First-principles data

r2SCAN+SOC predicts that Cl2INa (space group No. 194) has a theoretical band gap E_g of 1.57 eV.

rev-vdW-DF2 gives ordered W0.75Mo0.25S2 (space group No. 44) a reciprocal of the direction-averaged inverse hole effective mass of 0.720 m_0.

optPBE-vdW gives Ge12PbSn3 (space group No. 156) (uniaxial strain ε = +1% along [11-20]) an atomic volume of 27.7 A^3/atom.

HSE12 gives Cu2Nb (space group No. 227) a theoretical band gap E_g of 0.00 eV.